Calculated properties

| formula | symmetry | case | method | remark | average electron effective mass [m_e] | observed |
|---|---|---|---|---|---|---|
| tetragonal Ba3Sn2TiO9 | P4/mmm | +1.6% (100) biaxial strain | r²SCAN+rVV10 | - | 0.25 | - |
| hexagonal CdMgPF | P-6m2 | - | PW91 | - | 0.23 | - |
| tetragonal YGaAl2N4 | P-42m | strained +3.6% in shear between [110] and [001] | RPBE | - | 0.24 | - |
| orthorhombic SnPbO3 | Amm2 | - | AM05 | - | 0.26 | - |
| cubic Ga4AsP3 | P-43m | -2.4% [110] uniaxial strain | PBE | - | 0.12 | - |
| orthorhombic CaZn2S2Se | Imm2 | - | GLLB-SC | - | 0.27 | - |
| cubic K2AuScCl6 | Fm-3m | - | PBE | - | 0.52 | - |
| rhombohedral Zn2SnSiO6 | R3 | -1.2% (0001) biaxial strain | r2SCAN | - | 0.29 | - |
| monoclinic niobia | P2/m | - | PBEsol | - | 0.65 | Nb2O5 (α): electron mass 4 m_e (oxygen-deficient, n-type, Seebeck effect) |
| indium(II) sulfide | - | 2D slab, in-plane uniaxial ε = +1.6%, ⊥ shortest lattice translation | PBE | - | 0.24 | - |
| BaTiO2S | Pmm2 | - | PBE | doubtful | 0.52 | - |
| monoclinic hafnium titanate | C2/m | - | r2SCAN | - | 2.24 | - |
| Ge2Si3 | C2/m | - | PBEsol | doubtful | 0.25 | - |
| orthorhombic hafnium germanate | Cmmm | - | rSCAN | - | 0.37 | - |
| orthorhombic Hf3ZrO8 | Pmm2 | - | r²SCAN+rVV10 | doubtful: the result may have an error that comes from the set-up or the analysis | 1.05 | - |
| AlGa2Sb3 | I-4m2 | - | PBEsol | - | 0.03 | - |
| tetragonal ScGaB2N4 | P-42m | +1.6% [110] uniaxial strain | PBE | - | 1.00 | - |
| trigonal GeSi2 | P-3m1 | - | r2SCAN | - | 0.27 | - |
| cubic Ni4TiSiO8 | F-43m | - | RPBE | - | 1.88 | - |
| LiBiSeTe | Pmn21 | +3% uniaxial strain along [001] | GLLB-SC | - | 0.41 | - |
| tetragonal Na2Li2OI2 | I4/mmm | - | PBEsol | - | 0.30 | - |
| monoclinic HgZnS2 | Cm | uniaxial [010] strain of +3%, laterally clamped | SCAN | - | 0.10 | - |
| bismuth triselenide | - | 2D slab | r2SCAN | - | 0.13 | - |
| monoclinic Cd6TeS3Se2 | Cm | biaxially strained by +1% in the (001) plane, cell otherwise fixed | PBE | - | 0.07 | - |